Calculations on V5Ru3 (space group Cmmm) with PBEsol yield a density of states within about 0.4 eV of the Fermi level of 0.935 states/eV per atom. Calculations on Zr5IrGa2 (space group I4/mmm, No. 139) with HSEsol yield a density of states within about 0.4 eV of the Fermi level of 0.583 states/eV per atom. Calculations on Au substituting for Sn in PbSn2HgTe4 (space group Pmmm) (1 in 8) with OFR2 yield a density of states within about 0.4 eV of the Fermi level of 0.336 states/eV per atom. With HISS, we obtain for a neutral Ti-on-Ge antisite in HfTiGe (space group P4/nmm, No. 129) (cell size N_atoms = 24) a density of states within about 0.4 eV of the Fermi level of 0.573 states/eV per atom.